Simulation summary

(100) P$_{2}$Br$_{4}$ surface (#2) | r2SCAN+D4 | E$_{surf}$ 0.09 J/m²
(10$\bar{1}$1) K$_{2}$BaMnV$_{2}$O$_{8}$ surface (#164) | r²SCAN | E$_{surf}$ 0.66 J/m²
(103) YFe$_{2}$Si$_{2}$ surface (#139) | r²SCAN | E$_{surf}$ 1.62 J/m²
(21$\bar{3}$0) Li$_{5}$PS surface (#194) | r²SCAN | E$_{surf}$ 0.62 J/m²
(20$\bar{1}$) Sr$_{2}$CuIn$_{3}$ surface (#8) | r²SCAN | E$_{surf}$ 0.51 J/m²
(0001) Ba$_{3}$(AsO$_{4}$)$_{2}$ surface (#166) | r²SCAN | E$_{surf}$ 0.51 J/m²
(010) Co$_{2}$RhS$_{4}$ surface (#74) | r²SCAN (remark: may be polar) | E$_{surf}$ 1.08 J/m²
Fe7Ir (Im-3m), (310) surface | r²SCAN | E$_{surf}$ 2.59 J/m²
(010) Ti$_{2}$Pd$_{2}$Au surface (#63) | r²SCAN | E$_{surf}$ 1.64 J/m²
(201) SrIr$_{2}$GaSi surface (#129) | r²SCAN | E$_{surf}$ 1.40 J/m²
(21$\bar{3}$0) C14 WFe$_{2}$ surface | r²SCAN | E$_{surf}$ 3.02 J/m²
AlSiCN (Pca21), (110) surface | r²SCAN | E$_{surf}$ 2.52 J/m²
EuPdHg2 (Cmcm), (001) surface | r2SCAN+rVV10 | E$_{surf}$ 1.05 J/m²
(0001) Sc$_{3}$Sn surface (#194) | r²SCAN | E$_{surf}$ 1.17 J/m²
(010) MnNi$_{2}$ surface (#65) | r²SCAN | E$_{surf}$ 2.27 J/m²
(0001) Ba$_{2}$Mg(CO$_{3}$)$_{3}$ surface (#159) | r²SCAN (remark: may be polar) | E$_{surf}$ 1.93 J/m²
HfWTc2 (Fm-3m), (100) surface | r²SCAN | E$_{surf}$ 3.20 J/m²
FeAl6 (Cmcm), (111) surface, no spin | r²SCAN | E$_{surf}$ 1.18 J/m²
(101) ScAsTe surface (#62) | r2SCAN+rVV10 | E$_{surf}$ 0.72 J/m²
(100) Cr$_{2}$Th$_{3}$N$_{6}$ surface (#139) | r²SCAN | E$_{surf}$ 1.47 J/m²
(11$\bar{2}$3) Rh$_{2}$Ge$_{3}$ surface (#167), alt. termination | r²SCAN | E$_{surf}$ 1.05 J/m²
(01$\bar{1}$2) Th2Zn17-type Sm$_{2}$Fe$_{15}$Al$_{2}$ surface | r²SCAN | E$_{surf}$ 1.94 J/m²
(10$\bar{1}$) Fe$_{3}$Al$_{2}$Si$_{3}$ surface (#2), treated as non-magnetic | r²SCAN | E$_{surf}$ 2.04 J/m²
MnFe6Al3 (P21/m), (10-2) surface | r²SCAN | E$_{surf}$ 1.82 J/m²
(111) MnCoAl$_{2}$ surface (#139) | r²SCAN | E$_{surf}$ 1.91 J/m²
(010) HfMoO$_{4}$ surface (#65) | r²SCAN | E$_{surf}$ 0.92 J/m²
(001) C$_{14}$H$_{12}$N$_{4}$S$_{2}$F$_{2}$ surface (#2) | r2SCAN+rVV10 | E$_{surf}$ 0.17 J/m²
(201) Ta$_{2}$V$_{2}$C$_{3}$ surface (#12) | r²SCAN | E$_{surf}$ 2.31 J/m²
In2Te2S (Imm2), (110) surface | r2SCAN+rVV10 | E$_{surf}$ 0.45 J/m²
(130) Mn$_{9}$Fe$_{4}$Ga$_{11}$ surface (#65) | r²SCAN | E$_{surf}$ 1.42 J/m²
(001) Ta$_{2}$Be surface (#140) | r²SCAN | E$_{surf}$ 3.06 J/m²
ScF3 (Pm-3m), (110) surface | r2SCAN+rVV10 | E$_{surf}$ 0.90 J/m²